Calculated properties

Q: What does ωB97M-V//PBE0-D3(BJ) give for the gas-phase reaction OsCp2 + NH3 → OsCp(NH2) + CpH (remark: not checked against measurements; the saddle lies below the separated products; the barrier from the reactants' complex may be much higher)?
A: The activation enthalpy at 298 K (one step, from separated reactants) is 230.0 kJ/mol, the Gibbs energy of activation at 298 K and 1 bar (one step, from separated reactants) is 269 kJ/mol, the Gibbs energy of activation at 500 K and 1 bar (one step, from separated reactants) is 296 kJ/mol and the Gibbs energy of activation at 700 K and 1 bar (one step, from separated reactants) is 323 kJ/mol.

Q: What does transition-state theory on rev-vdW-DF2//r2SCAN+rVV10 give for the ligand transfer O* + CCl4 → O-CCl3* + Cl*, which hands Cl to a top Al atom (originally bonded to 3 O) on bare amorphous Al2O3 (1.11 nm² cell) (remark: not checked against measurements; one patch of a glass that a learned potential made)?
A: The log10 of the rate of crossing the barrier in s⁻¹ (from the gas at 1 Torr, per free site, 150 °C) is 2.3, the log10 of the rate of crossing the barrier in s⁻¹ (from the gas at 1 Torr, per free site, 250 °C) is 2.2, the log10 of the rate of crossing the barrier in s⁻¹ (from the gas at 1 Torr, per free site, 350 °C) is 2.2, the log10 of the rate constant of crossing the barrier in s⁻¹ (from the adsorbed state, 150 °C) is 7.3, the log10 of the rate constant of crossing the barrier in s⁻¹ (from the adsorbed state, 250 °C) is 8.3 and the log10 of the rate constant of crossing the barrier in s⁻¹ (from the adsorbed state, 350 °C) is 9.0.